First-principles data

Formula & System & Method & Remark & Result \\
\hline
a-InGaZnO (In:Ga:Zn = 2:1:2) & O atom (bonded to 2 In and 1 Ga; 3.29 Å from the defect) at interstitial H (charge +1; as a hydroxyl; nearest metals In at 2.6 Å, In at 2.7 Å, Ga at 2.7 Å, In at 2.8 Å and In at 3.0 Å) & LAK on r2SCAN geometries & such values missed their lab check; a learned potential made the glass & ¹⁷O quadrupolar coupling constant C_Q 3.92 MHz \\
a-InGaZnO (In:Ga:Zn = 1:3:2) & O atom (bonded to 1 Ga and 2 Zn; to 1 In, 1 Ga and 2 Zn without the defect; 2.73 Å from the defect) at an O vacancy with one H 2.2 Å away (charge -1; as H on metal; the missing O was bonded to 3 Ga; the metals nearest to the vacant site are Ga at 1.6 Å, Ga at 1.6 Å, Ga at 2.5 Å, Ga at 3.2 Å and Ga at 3.3 Å) & HSE06 on r2SCAN geometries & such values missed their lab check; a learned potential made the glass; metals trap two of the electrons, and in HSE06 such forms are almost never as stable as charge +1 & ¹⁷O quadrupolar coupling constant C_Q -2.63 MHz \\
amorphous In-Ga-Zn oxide (In:Ga:Zn = 1:3:6) & O atom (bonded to 2 Ga and 1 Zn at 1.82 to 1.89 Å), defect-free, quenched sample 6 & r2SCAN & such values missed their lab check; a learned potential made the glass & ¹⁷O quadrupolar coupling constant C_Q 4.59 MHz; asymmetry η$_Q$ of the quadrupole coupling tensor 0.51 \\
a-InGaZnO (In:Ga:Zn = 2:3:1) & O atom (bonded to 1 In and 3 Ga; to 1 In and 2 Ga without the defect; 3.53 Å from the defect) at an O vacancy holding two H (charge +2; as one H on metal and a hydroxyl; the missing O was bonded to 1 In and 2 Ga; nearest metals Ga at 1.9 Å, In at 1.9 Å, Ga at 3.1 Å, Ga at 3.2 Å and Ga at 3.6 Å) & LAK on r2SCAN geometries & such values missed their lab check; a learned potential made the glass; includes a lasting rearrangement of the glass & ¹⁷O quadrupolar coupling constant C_Q -2.37 MHz \\
amorphous Ga-Zn oxide (Ga:Zn = 2:1) & O atom (bonded to 3 Ga at 1.84 to 1.86 Å), defect-free, quenched sample 3 & HSE06 on r2SCAN geometries & such values missed their lab check; a learned potential made the glass & ¹⁷O quadrupolar coupling constant C_Q 5.80 MHz \\
amorphous In-Ga mixed oxide with a molar In-to-Ga ratio of 1:5 & O atom (bonded to 1 In and 2 Ga at 1.82 to 2.23 Å), melt-quench model no. 3, without defects & HSE06 on r2SCAN geometries & such values missed their lab check; a learned potential made the glass & ¹⁷O quadrupolar coupling constant C_Q -3.75 MHz \\
a-InGaZnO (In:Ga:Zn = 5:1:3) & O atom (neighbours Zn at 1.93 Å (which has 3 O), Zn at 2.05 Å (5 O), Ga at 2.06 Å (5 O), In at 2.19 Å (5 O); 2.49 Å from the defect) at an O vacancy holding one H (charge +1; as H on metal; the missing O was bonded to 1 In, 1 Ga and 1 Zn; nearest metals Ga at 1.7 Å, Zn at 1.8 Å, In at 2.3 Å, Zn at 3.4 Å and In at 3.5 Å) & HSE06 on r2SCAN geometries & such values missed their lab check; a learned potential made the glass & ¹⁷O quadrupolar coupling constant C_Q 2.50 MHz; asymmetry η$_Q$ of the quadrupole coupling tensor 0.41 \\
amorphous Ga-Zn mixed oxide with a molar Ga-to-Zn ratio of 1:1 & O atom (bonded to 1 Ga and 2 Zn; 2.61 Å from the defect) at an O vacancy with one H 2.8 Å away (charge -1; as H on metal; the missing O was bonded to 2 Ga and 1 Zn; the metals nearest to the vacant site are Ga at 1.5 Å, Zn at 1.9 Å, Ga at 2.1 Å, Zn at 3.3 Å and Ga at 3.4 Å) & r2SCAN & such values missed their lab check; a learned potential made the glass; metals trap two of the electrons & ¹⁷O quadrupolar coupling constant C_Q 4.67 MHz; asymmetry η$_Q$ of the quadrupole coupling tensor 0.62 \\
a-InGaZnO (In:Ga:Zn = 3:2:1) & O atom (bonded to 3 In and 1 Zn; 3.17 Å from the defect) at an O vacancy holding one H (charge +1; as H on metal; the missing O was bonded to 2 In and 1 Ga; nearest metals Ga at 1.8 Å, In at 2.2 Å, In at 2.3 Å, In at 3.6 Å and Ga at 3.7 Å) & LAK on r2SCAN geometries & such values missed their lab check; a learned potential made the glass & ¹⁷O quadrupolar coupling constant C_Q -3.25 MHz \\
amorphous In-Zn oxide (In:Zn = 1:3) & O atom (neighbours In at 2.06 Å (which has 6 O), In at 2.07 Å (6 O), In at 2.08 Å (6 O); 3.86 Å from the defect) at an O vacancy holding one H (charge -1; as H on metal; the missing O was bonded to 1 In and 3 Zn; nearest metals Zn at 1.9 Å, Zn at 2.1 Å, Zn at 2.1 Å, In at 2.2 Å and Zn at 3.1 Å) & HSE06 on r2SCAN geometries & such values missed their lab check; a learned potential made the glass; it may ionize in a larger cell; metals trap two of the electrons, and in HSE06 such forms are almost never as stable as charge +1 & ¹⁷O quadrupolar coupling constant C_Q 4.71 MHz; asymmetry η$_Q$ of the quadrupole coupling tensor 0.80 \\
amorphous In-Ga mixed oxide with a molar In-to-Ga ratio of 1:2 & O atom (bonded to 2 In and 1 Ga; 2.95 Å from the defect) at an O vacancy (charge 0; the missing O was bonded to 1 In and 2 Ga; nearest metals Ga at 1.5 Å, In at 1.5 Å, Ga at 2.5 Å, Ga at 3.3 Å and In at 3.4 Å) & HSE06 on r2SCAN geometries & such values missed their lab check; a learned potential made the glass & ¹⁷O quadrupolar coupling constant C_Q 5.64 MHz \\
amorphous Ga$_2$O$_3$ (a-Ga$_2$O$_3$) & O atom (bonded to 3 Ga; 3.64 Å from the defect) at an O vacancy holding one H (charge +1; as H on metal; the missing O was bonded to 3 Ga; nearest metals Ga at 1.9 Å, Ga at 2.2 Å, Ga at 2.6 Å, Ga at 2.7 Å and Ga at 2.9 Å) & HSE06 on r2SCAN geometries & such values missed their lab check; a learned potential made the glass & ¹⁷O quadrupolar coupling constant C_Q 5.00 MHz \\
amorphous In-Ga-Zn oxide (In:Ga:Zn = 5:1:6) & O atom (bonded to 3 In and 1 Zn; 3.38 Å from the defect) at an O vacancy with one H 2.6 Å away (charge -1; as H on metal; the missing O was bonded to 2 In and 2 Zn; the metals nearest to the vacant site are In at 1.6 Å, In at 1.9 Å, Zn at 2.6 Å, Zn at 2.7 Å and Zn at 2.9 Å) & r2SCAN & such values missed their lab check; a learned potential made the glass; it may ionize in a larger cell; metals trap two of the electrons, and in HSE06 such forms are almost never as stable as charge +1 & ¹⁷O quadrupolar coupling constant C_Q -1.88 MHz; asymmetry η$_Q$ of the quadrupole coupling tensor 0.88 \\
amorphous In-Ga-Zn oxide (In:Ga:Zn = 3:1:1) & O atom (bonded to 2 In and 1 Ga; to 3 In and 1 Ga without the defect; 3.05 Å from the defect) at an O vacancy holding two H (charge +2; as one H on metal and a hydroxyl; the missing O was bonded to 1 In and 2 Ga; nearest metals Ga at 1.9 Å, Ga at 2.2 Å, In at 2.8 Å, In at 3.4 Å and In at 3.5 Å) & r2SCAN & such values missed their lab check; a learned potential made the glass & ¹⁷O quadrupolar coupling constant C_Q 3.65 MHz; asymmetry η$_Q$ of the quadrupole coupling tensor 0.53 \\
a-InGaZnO (In:Ga:Zn = 4:1:1) & O atom (neighbours Ga at 1.89 Å (which has 4 O), Ga at 1.97 Å (4 O), Zn at 2.10 Å (4 O), In at 2.19 Å (5 O); 2.48 Å from the defect) at an O vacancy holding one H (charge -1; as H on metal; the missing O was bonded to 2 In, 1 Ga and 1 Zn; nearest metals Zn at 2.0 Å, In at 2.2 Å, In at 2.3 Å, Ga at 2.5 Å and Ga at 3.3 Å) & LAK on r2SCAN geometries & such values missed their lab check; a learned potential made the glass; it may ionize in a larger cell; metals trap two of the electrons, and in HSE06 such forms are almost never as stable as charge +1 & ¹⁷O quadrupolar coupling constant C_Q 2.42 MHz; asymmetry η$_Q$ of the quadrupole coupling tensor 0.51 \\
InGaZnO$_4$ in a low-density amorphous state at 5.24 g/cm³ & O atom (bonded to 1 In, 1 Ga and 2 Zn; 3.52 Å from the defect) at an O vacancy with one H 2.3 Å away (charge +1; as H on metal; the missing O was bonded to 1 In, 1 Ga and 1 Zn; the metals nearest to the vacant site are In at 2.1 Å, Zn at 2.4 Å, Ga at 3.3 Å, In at 3.5 Å and Zn at 3.7 Å) & HSE06 on r2SCAN geometries & such values missed their lab check; a learned potential made the glass; includes a lasting rearrangement of the glass & ¹⁷O quadrupolar coupling constant C_Q 2.73 MHz \\